Computed values

the reaction SiClCH3* → SiCH3* + Cl* on Ni/Si-terminated NiSi(111) by optB88-vdW//rev-vdW-DF2 (remark: not checked against measurements) -> ΔE_r (each adsorbed species calculated separately) -0.74 eV
amorphous In-Ga-Zn oxide (In:Ga:Zn = 1:1:4), O atom (neighbours Ga at 1.92 Å (which has 4 O), Zn at 2.02 Å (4 O), Zn at 2.03 Å (3 O), Zn at 2.10 Å (5 O); 2.88 Å from the defect) at an O vacancy (charge +1; the missing O was bonded to 1 In and 3 Zn; nearest metals Zn at 1.7 Å, Zn at 1.9 Å, In at 2.1 Å, Zn at 2.5 Å and Ga at 3.6 Å) by DFT-r2SCAN (remark: a learned potential made the glass; it may ionize in a larger cell; this form is never the stable one in HSE06) -> s-projected atomic spin population (PAW sphere) 0.006 electrons, p-projected spin density integrated over the atomic PAW sphere 0.039 electrons
tungstenite (tungsten disulphide) in No. 194, H–Cl complex (H_i–Cl_S), 2H polytype, at the measured lattice, charge 0, atom: W with 1 H at 1.62 Å and 5 S at 2.38 to 2.39 Å, 1.6 Å from the defect by PBEsol ΔSCF on r2SCAN geometries (remark: such values missed their lab check, which had only other elements) -> W 4f binding energy shift with respect to the pristine bulk -0.66 eV
monoclinic hafnia in No. 14, As atom occupying an O lattice site, charge +1, on the O site with 3 Hf at 2.04 to 2.14 Å, atom: Hf with 6 O at 2.08 to 2.23 Å and 1 As at 2.50 Å, 2.4 Å from the defect by r2SCAN ΔSCF (remark: such values missed their lab check, which had only other elements; the frozen core may make Hf's shifts 10 to 20% too large) -> Hf 4f BE shift due to initial-state effects, relative to the perfect lattice -0.02 eV
TiN(111)/orthorhombic Hf0.5Zr0.5O2/TiN(111) stack with 5.6 additional O atoms per nm², N atom (bonded to 1 Al at 2.04 Å and 5 Ti at 2.07 to 2.23 Å; bonded to the added Al; 1.0 Å into the electrode from the electrode's outer plane that the polarization points towards) at Al on Ti's site (in the electrode's outer plane that the polarization points towards) in a stack by DFT-r2SCAN (remark: one small model of the interface; the oxide has a head-to-head domain wall) -> ground-state net Bader charge on the nitrogen atom -1.98 e
diamond cubic silicon in No. 227, S–Bi complex (S_Si–Bi_Si), charge +1, atom: S with 3 Si at 2.30 Å, part of the defect by HSE06 ΔSCF on r2SCAN geometries (remark: such values missed their lab check, which had only other elements; one k-point can split like atoms by about 0.3 eV; less sure, as charge may have moved towards the hole) -> S 2p core-level binding energy shift relative to substitutional S on the Si site in charge state 0 0.21 eV
clean (110) facet of W, HfI4 adsorbed on a full inhibitor layer of aniline (bound by aniline → C6H6N* + ½ H2; 2.0 per nm²), less one molecule per cell,, lateral cell area: 1.48 nm² by optB88-vdW//r2SCAN+rVV10 (remark: not checked against measurements) -> molecular ΔE_ads (negative for binding) -4.04 eV
zb-Ga0.75Sc0.25N:In with In on 8.33% of cation sites, σ = 0, single SQS configuration, Ga32Sc12In4N48 by HSE06 on r2SCAN+rVV10 geometries (remark: not checked against measurements) -> VBO vs. wurtzite phase, anion-site alignment -0.15 eV, CBO with respect to the wurtzite phase (anion-aligned, positive if higher than in wurtzite) -0.18 eV
second transition state in the aqueous cleavage of the Si-N bond of Si(OH)2-NH in the ring Si(OH)2NH(SiH2NH)2 (a cluster model of silicon nitride) by HF2⁻, 3 further explicit waters, etchant at 1 mol/L, associative path; at this point: Si-N breaks by ωB97M-V/SMD//B3LYP-D4 -> WBI of the Si–N bond to the leaving group 0.22, net atomic charge of the silicon centre from intrinsic atomic orbitals 1.89 e, charge of the departing N atom in the intrinsic atomic orbital basis -0.98 e
sublimation 1/2 Ti2(OiPr)6Cl2(s) → TiC9ClH21O3(g), molecular P43212 phase with a 4-formula-unit primitive cell by rev-vdW-DF2 (remark: this method missed its lab check on differences between like compounds; this functional's sublimation energies depend on the pseudopotentials) -> energy of sublimation in the static-lattice approximation 113.9 kJ/mol, enthalpy of sublimation at 298 K 109.5 kJ/mol
non-crystalline In–Ga–Zn oxide with [In]:[Ga]:[Zn] = 1:3:6, Zn atom (neighbours O at 1.92, 1.97 and 1.99 Å; H at 1.79 Å; nearest metal Zn at 2.88 Å; 1.79 Å from the defect) at an O vacancy holding one H (charge +1; as H on metal; the missing O was bonded to 1 In and 2 Zn; nearest metals Zn at 1.9 Å, In at 2.1 Å, Zn at 2.4 Å, Zn at 3.0 Å and Zn at 3.0 Å) by r2SCAN ΔSCF (remark: not checked against measurements; a learned potential made the glass; without the cell's charged background, about 0.2 eV higher per unit of positive charge) -> Zn 2p chemical shift in binding energy, referenced to the average of all Zn sites in the defect-free film 0.50 eV
transfer of NO from adsorbed Co(NO) to the Co/Si-terminated CoSi(100) surface, leaving Co* by r2SCAN+rVV10//rev-vdW-DF2 (remark: this method puts whole depositions too far uphill; the energy of spin polarization is rev-vdW-DF2's; the slab's lower magnetic state isn't used) -> ΔE_r (each adsorbed species calculated separately) 0.69 eV
amorphous In-Zn oxide (In:Zn = 5:1), In atom (neighbours O at 2.03, 2.04, 2.15 and 2.17 Å; nearest metal In at 3.07 Å; 2.57 Å from the defect) at an O vacancy (charge +1; the missing O was bonded to 2 In and 1 Zn; nearest metals In at 1.6 Å, Zn at 2.1 Å, In at 2.5 Å, In at 2.6 Å and Zn at 2.7 Å) by HSE06 on r2SCAN geometries (remark: a learned potential made the glass; it may ionize in a larger cell; this form is never the stable one in HSE06) -> s-projected atomic spin population (PAW sphere) 0.014 electrons, p-projected spin density integrated over the atomic PAW sphere 0.009 electrons, d-projected spin population within the atomic PAW sphere 0.005 electrons
bare Ru(0001), reaction [C5H14NSi]* + SiH(NMe2)3 → NMe2* + [C5H14NSi]SiH(NMe2)2* (SiH(NMe2)3 = tris(dimethylamino)silane) at a full inhibitor layer of (dimethylamino)trimethylsilane (bound by SiMe3(NMe2) → SiC5H14N* + ½ H2; 1.9 per nm²), 1.57 nm² cell, gas at 10 Pa by transition-state theory on optB88-vdW//r2SCAN+rVV10 (remark: not checked against measurements; from a constrained structure, not a true saddle; with estimated vibrations) -> log10 of the forward rate constant from the adsorbed state (s⁻¹) at 250 °C -29.8
Pca2_1 HfO2:(Al,Ge) with 12.5% Al and 6.25% Ge on the cation sublattice and 3.12% charge-compensating V_O on the O sublattice, at zero stress, single quasirandom Hf26Al4Ge2O62 supercell without domain walls, tensor axes: 1 long axis, 3 along P (P = 0 in fluorite) by DFT-r2SCAN (remark: not checked against measurements; the polar phase is strongly distorted) -> C11 262 GPa, C22 371 GPa, C33 371 GPa, C23 131 GPa, C13 82 GPa, C12 115 GPa
Ag (elemental silver) in No. 225, diffusion of the Zr_Ag-Vac_Ag complex, path: the lowest for long-range travel by DFT-PBEsol -> migration barrier E_m 0.74 eV
elementary step CCHC* + * → CHC* + C* on Rh(111) by rev-vdW-DF2 -> breaking C–C bond length in the transition state 2.15 angstrom, absolute value of the transition-state imaginary frequency, frozen slab 332 cm⁻¹, net Bader charge of the adsorbate at the transition state -0.67 e, ZPVE correction to the forward barrier height -0.09 eV
wurtzite aluminum nitride, H atom occupying a N lattice site, q = 0, H displaced into an interstitial–vacancy-like geometry, n_def = 1 × 10²⁰ cm⁻³, isotropic average by PBEsol (partly with r2SCAN force constants) + T-matrix and Boltzmann transport (remark: the same calculation in r2SCAN missed its lab check) -> κ_lat(200 K) 176 W m⁻¹ K⁻¹, κ_lat(400 K) 101 W m⁻¹ K⁻¹, κ_lat(600 K) 73.0 W m⁻¹ K⁻¹
InGaZnO4 in the amorphous state, O atom (bonded to 2 In, 1 Ga and 1 Zn at 1.94 to 2.28 Å), melt-quench model no. 2, without defects by HSE06 on r2SCAN geometries (remark: such values missed their lab check; a learned potential made the glass; the sign means little, as η is near 1) -> ¹⁷O C_Q 2.15 MHz
gaseous CuCl2, name: copper dichloride by ωB97M-V//ωB97X-D3(BJ) -> contribution of copper 3d atomic orbitals to the molecular orbital holding the excess electron in the relaxed anion 64 %, contribution of chlorine 3p atomic orbitals to the molecular orbital holding the excess electron in the relaxed anion 35 %, root-mean-square orbital radius r_rms of the excess electron (relaxed anion) 1.6 angstrom
diamond (carbon), substitutional O, charge state +2, free-carrier scattering neglected, defect concentration 1 × 10²⁰ cm⁻³ by PBEsol (partly with r2SCAN force constants) + T-matrix and Boltzmann transport (remark: the same calculation in r2SCAN missed its lab check on dopants that give free carriers; from a small supercell, whose images affect the defect strongly) -> lattice thermal conductivity at room temperature with defect scattering from the mass difference only 1990 W m⁻¹ K⁻¹, lattice thermal conductivity κ_L at room temperature including only the force-constant perturbation of the defect 858 W m⁻¹ K⁻¹
P42/nmc-phase ZrO2 whose cation sites are 6.25% La and whose O sites are 1.56% vacant, the vacancies compensating the dopant, lattice-matched to the polar phase's (111) plane under 0% biaxial strain, own minimum-energy orientation, cation disorder from a single Zr30La2O63 SQS by DFT-PBEsol (remark: the same calculation in r2SCAN+rVV10 missed its lab check) -> ε_r^S (static, mean) 48.3, static ε_zz at fixed strain, z along the film normal and the fourfold axis at about 55° to z 47.2, lowest eigenvalue of the clamped static dielectric tensor 22.6, intermediate principal static dielectric constant at constant strain 57.9, highest principal component of the static clamped-strain permittivity 64.5
amorphous Ta2O5 with 4.7 OH per nm², reaction [C5H7O2]* + Ru(EtCp)2 → EtCp* + [C5H7O2]Ru(EtCp)* (Ru(EtCp)2 = bis(ethylcyclopentadienyl)ruthenium) at a full inhibitor layer of acetylacetone (enol) (bound by Hacac + OH* → C5H7O2* + H2O; 3.1 per nm²), 1.27 nm² cell by HSE06-D3(BJ)//r2SCAN+rVV10 (remark: not checked against measurements; a higher saddle may lie on the way; from a constrained structure, not a true saddle; one patch of a glass that a learned potential made; the constraint may raise the top; the slab has a lower form) -> ΔE_TS (vs. separated reactants) 3.68 eV
amorphous HfO2 on an amorphous In2O3 substrate, O atom (bonded to 1 H at 0.98 Å and 2 In at 2.05 to 2.15 Å; bonded to the added H; 2.9 Å into the amorphous In2O3 from the interface) at an O vacancy with added 2 H (charge +4; 0.3 Å into the amorphous In2O3 from the interface) in a stack by PBEsol ΔSCF on HSE06 geometries (remark: atoms' shifts narrowly missed their lab check; one small model of the interface; includes a wider rearrangement of the stack; atoms move off their sites; the passivant doesn't stay bonded at the defect) -> ΔBE(O 1s) vs. the interior mean of defect-free amorphous In2O3 1.77 eV, initial-state component of the O 1s binding-energy shift, referenced to the average peak position inside the pristine a-In2O3 0.89 eV, screening contribution to the O 1s binding-energy shift with respect to the average inside the a-In2O3 without the defect 0.88 eV